First-principles data

According to rev-vdW-DF2, the SiH2Cl2 adsorbate on the CoSi(100) slab with mixed Co–Si termination and a pre-existing Cl adlayer of 8.5 atoms/nm² (1.17 nm² surface supercell) (remark: a rough estimate, and no saddle) has an E_barrier for adlayer penetration, from the gas phase of 0.75 eV.
At the r²SCAN level, an O atom (bonded to 1 In, 1 Ga and 1 Zn; 3.66 Å from the defect) at an O vacancy (charge 0; the missing O was bonded to 2 Ga and 2 Zn; nearest metals Ga at 1.4 Å, Zn at 1.6 Å, Zn at 2.3 Å, Ga at 2.4 Å and Zn at 3.5 Å) in amorphous InGaZnO4 (remark: such values missed their lab check; a learned potential made the glass) shows a ¹⁷O QCC (C_Q) of 4.97 MHz and an electric field gradient asymmetry parameter of 0.51.
According to GGA-PBEsol, monoclinic ZrO2 (P21/c) (film constrained in plane to the (011) net of the polar phase, biaxially strained by 0%, in its own energetically favored orientation) (remark: not checked against measurements) has a tr(ε^S)/3 (static, relative) of 25.7, a static permittivity normal to the film (at fixed strain, with its long axis at about 45° to the film's normal, its twofold axis in the film's plane and the normal within its acute angle) of 22.2, a mean electronic dielectric constant of 5.32, a lowest principal clamped static permittivity ε^S of 18.5, an intermediate principal low-frequency dielectric constant at constant strain, ionic plus electronic of 27.5 and a largest principal static dielectric constant at fixed strain of 31.0.
At the ωB97X-D3(BJ) level, gaseous IrH(PF3)3⁺ (doublet, cation of: hydridotris(trifluorophosphine)iridium) shows a Hirshfeld spin population on each trifluorophosphine ligand of 0.01.
According to transition-state theory on PBE0-D3(BJ) on r2SCAN+rVV10 geometries, one He atom in non-crystalline silicon oxycarbide containing 9 atom % C but no H (simulation cell Si42C10O64) (remark: not checked against measurements; the glass is a bond-switching model; uncertain by an order of magnitude or more; a real film may be far more permeable; in some cells the top is approximate, as no saddle converged) has a 5-cell median of log₁₀ permeability at 25 °C in the dilute limit, with permeability in mol·m/(m²·s·Pa) of -15.0, a 5-cell median of log₁₀ permeability at 200 °C in the dilute limit, with permeability in mol·m/(m²·s·Pa) of -14.2, a 5-cell median of log₁₀ permeability at 400 °C in the dilute limit, with permeability in mol·m/(m²·s·Pa) of -13.8 and a 5-cell median of log₁₀ permeability at 900 °C in the dilute limit, with permeability in mol·m/(m²·s·Pa) of -13.3.
At the PBE0-D3(BJ)/SMD//B3LYP-D4 with no outer waters and a literature proton hydration energy level, the aqueous conversion of Zr(OH)4(H2O)2, C2F3O2⁻ and H⁺ into Zr(C2F3O2)(OH)3(H2O)2 plus H2O (ligand, in any protonation state: trifluoroacetate) (remark: not checked against measurements, and ωB97M-V/SMD's mean absolute error on binding constants is 8.1 log units) shows a base-10 logarithm of the equilibrium constant at 25 °C of 8.6.
At the BEEF-vdW on rescaled rev-vdW-DF2 geometries level, inward hopping of C at the W (110) facet (1.8 C/nm², most stable site at depth ≤ 2.15 Å → most stable site at 2.15–4.3 Å depth) shows an overall barrier height excluding zero-point energy of 2.49 eV.
At the LAK on r2SCAN geometries level, an O atom (bonded to 1 In, 1 Ga and 1 Zn; 2.95 Å from the defect) at interstitial H (charge -1; as a hydroxyl; nearest metals Zn at 2.5 Å, Zn at 2.6 Å, Ga at 2.7 Å, In at 2.8 Å and Ga at 3.0 Å) in amorphous InGaZnO_x (In/Ga/Zn molar ratio 2/1/1) (remark: such values missed their lab check; a learned potential made the glass; the structure isn't a minimum in HSE06; metals trap two of the electrons, and in HSE06 such forms are almost never as stable as charge +1; includes a lasting rearrangement of the glass) shows a ¹⁷O QCC (C_Q) of 3.68 MHz.
At the ωB97M-V without VV10//ωB97X-D3(BJ) level, gaseous WF(OH) (name: fluoro(hydroxo)tungsten) (remark: not checked against measurements; a ground state's spin is unsure) shows a mean static electronic polarisability of 8.39 Å3.
According to r²SCAN, a free-standing [100] NW (diameter 1.32 nm) of Ta (tantalum metal) (Im-3m, cubic) (25-atom repeat unit) (remark: magnetic here, unlike the bulk, perhaps spuriously; functionals differ widely on its moments) has a DOS at EF of 1.12 states/(eV atom).
According to CCSD(T)//PBE0-D3(BJ), the gas-phase reaction SiMe3Br → SiMe3 + Br has a bond strength as the dissociation enthalpy at T = 298 K of 419.8 kJ mol⁻¹.
At the r²SCAN level, interstitial Cu at the I2 stacking fault on (0001) in ZnO (P63mc) (charge +1) (remark: not checked against measurements) shows a minimum segregation energy over sites in the planar fault, for the side of the polar fault on which the defect has the lower energy, negative if bound to the fault of -0.180 eV.